## monoclinic C₉H₁₀N₂ (space group P2₁, no. 4)
r2SCAN+D3(BJ) results
enthalpy of formation: -0.07 eV/atom

## AgCu3Al6 (space group P3m1)
hybrid DFT (HSE06) results
enthalpy of formation: -0.10 eV/atom

## Cd2SnCuO4 (space group Imm2)
DFT-PBEsol results
enthalpy of formation: -0.84 eV/atom

## tetragonal Mn7 Pd9 (space group I4/mmm, no. 139)
MS0 results
remark: doubtful: it includes the strain energy of another functional's geometry
enthalpy of formation: -0.54 eV/atom

## orthorhombic Mo1 Ni8 V1 (space group Pmmm, no. 47)
SevenNet-l3i5 (machine-learned potential) results
enthalpy of formation: -0.11 eV/atom

## monoclinic Ag1 Cu2 Ir1 (space group P2/m, no. 10)
MACE-MPA-0 (machine-learned potential) results
enthalpy of formation: 0.23 eV/atom

## NiCo2CuAl4 (space group R-3m)
hybrid DFT (HSE06) results
remark: doubtful: it includes the strain energy of another functional's geometry
enthalpy of formation: -0.39 eV/atom

## orthorhombic In5 P1 Sb4 (space group Cmmm, no. 65)
PET-OMAD-S (machine-learned potential) results
enthalpy of formation: 0.11 eV/atom

## tetragonal Mn5 Mo2 (space group I4/mmm, no. 139)
hybrid DFT (HSE06) results
remark: doubtful
enthalpy of formation: 0.28 eV/atom

## orthorhombic Ge3 Ni2 Rh1 Sc3 (space group Amm2, no. 38)
DFT (r2SCAN) results
enthalpy of formation: -0.89 eV/atom

## tetragonal Co1 Cu1 Ti2 (space group I4/mmm, no. 139)
r2SCAN+rVV10 results
enthalpy of formation: -0.08 eV/atom

## tetragonal Au2 Ga1 Mg2 (space group P4/mbm, no. 127)
DFT (LDA) results
enthalpy of formation: -0.44 eV/atom

## trigonal O9 Pb3 Ta1 Ti2 (space group P-3m1, no. 164)
DFT-PBEsol results
enthalpy of formation: -2.33 eV/atom

## monoclinic As1 Bi2 Ga2 In2 Sb1 (space group C2, no. 5)
r2SCAN+rVV10 results
remark: doubtful: it includes the strain energy of another functional's geometry
enthalpy of formation: -0.12 eV/atom

## trigonal Co3 Ge1 Mn2 (space group P-3m1, no. 164)
MACE-MPA-0 (machine-learned potential) results
enthalpy of formation: -0.19 eV/atom

## tetragonal Ca3 Pb1 Se4 (space group I4/mmm, no. 139)
TM results
remark: doubtful: it includes the strain energy of another functional's geometry
enthalpy of formation: -1.70 eV/atom

## tetragonal Cd1 Ge1 S2 (space group P4/mmm, no. 123)
PET-OMat-S (machine-learned potential) results
enthalpy of formation: -0.35 eV/atom

## SrIr2SiGe (space group I4mm)
hybrid DFT (HSE06) results
enthalpy of formation: -0.88 eV/atom

## monoclinic Pt2 Se8 Ti1 V1 (space group P2/m, no. 10)
SevenNet-l3i5 (machine-learned potential) results
remark: doubtful: it includes the strain energy of another functional's geometry
enthalpy of formation: -0.59 eV/atom

## tetragonal Ag1 Ca1 Te2 (space group P4/mmm, no. 123)
BLYP results
remark: doubtful: it includes the strain energy of another functional's geometry
enthalpy of formation: -0.79 eV/atom

## trigonal Co5 Ge2 Ni2 Si2 (space group P3m1, no. 156)
MACE-MPA-0 (machine-learned potential) results
enthalpy of formation: -0.30 eV/atom

## trigonal Br6 Ge1 Mn2 (space group P-31m, no. 162), ordered, space group P-31m, 33% unlike pairs
r2SCAN+rVV10 results
enthalpy of formation: -1.21 eV/atom

## Pd10SeS7 (space group P1)
r2SCAN+rVV10 results
remark: doubtful: it includes the strain energy of another functional's geometry
enthalpy of formation: -0.39 eV/atom

## ReWMo2Se8 (space group Imm2)
PET-MAD-S 1.6 (machine-learned potential) results
remark: doubtful: it includes the strain energy of another functional's geometry
enthalpy of formation: -0.57 eV/atom